Simulation summary

the bcc Mo Σ7(321)[-111] symmetric tilt GB with Sn solute (substituting for Mo, 5.38 solute atoms per nm²) was studied in r²SCAN (remark: the solute changed the boundary's structure), where its shortest Sn–Sn interatomic distance equals 2.73 Å, its smallest distance between an tin atom and any molybdenum atom equals 2.78 Å, its Bader charge of the Sn solute equals -0.11 e and its grain boundary expansion relative to the clean boundary, measured along the boundary normal equals 0.22 Å.